ordered Ba₀.₅Sr₁.₅Cu (#12), Zn on the Cu site (site 2 of 2), 1 in every 12 substituted by HISS -> density of states N(E) averaged over approximately EF ± 0.4 eV 0.735 states/eV per atom
Co₂PdPtNi₅ (#8) by SevenNet-0 (machine-learned potential) -> compression modulus 238 GPa
Sc₂InN₃ (100) surface (#59), 9.6 Å slab by DFT (r2SCAN) -> calculated Eg (direct) 0.446 eV
La2Ir4CuGa3 (P-4m2), neutral Ir vacancy (site 1 of 3), 30-atom cell, from the pure elements by PET-MAD-S 1.6 (machine-learned potential) -> energy of formation 1.14 eV
Ra₂ZnTeO₆ (#225), neutral Li at an interstitial site, 30-site supercell by DFT (r2SCAN) -> greatest distance moved by any host atom 0.317 Å
MgYAlGe₂ (112̄0) surface (#156), 8.5 Å slab by r²SCAN+SOC -> calculated Eg (direct) 0.518 eV
Mg2FeCu7In2 (Pm), far pair by PBEsol+DMFT -> highest long-lived on-site d-electron moment in the paramagnetic (PM) phase 2.292 μ_B, largest instantaneous d-shell moment m_inst 2.533 μ_B
ThC, (001) film, about 8 Å thick by PBEsol+SOC -> calculated band gap 0.00 eV
In₂GaSe₂S (#156), neutral In-on-Ga antisite (site 1 of 2), 36-atom host supercell, chemical potentials taken from the elemental phases by r²SCAN+D3(BJ) -> energy of formation -0.08 eV
Li₂US₃ (#12), neutral Li monovacancy (site 3 of 3), 36-site supercell by DFT (r2SCAN) -> cell spin magnetic moment 11 μ_B, max. atomic spin moment ms 2.007 μ_B
PtAg₅ (101̄0) surface (#189), 4.3 Å slab by hybrid DFT (HSE06) -> density of states N(E) averaged over approximately EF ± 0.2 eV 0.269 states/eV per atom
Hf₅C₃Sn₂ (#2), neutral Sn-on-Hf antisite (site 2 of 3), 30-atom host supercell, chemical potentials taken from the elemental phases by PET-OMat-S (machine-learned potential) -> energy of formation 4.27 eV
BaPd2Al (R-3m) by DFT (LDA) -> density of states N(E) averaged over approximately EF ± 0.4 eV 0.451 states/eV per atom
Ta₂Fe₃Co (#194) by DFT (LDA) -> magnetization M 0.68 μ_B/atom
Hf3Te2 (I4/mmm), Mo substituting for Hf (13-fold site), 1 in 15 by rVV10 -> ΔE_sub 1.19 eV
BeZnSi₂P₄ (#82), In on the Zn site, 1 in every 5 substituted by r²SCAN+rVV10 (remark: doubtful: it includes the strain energy of another functional's geometry) -> ΔE_sub 1.53 eV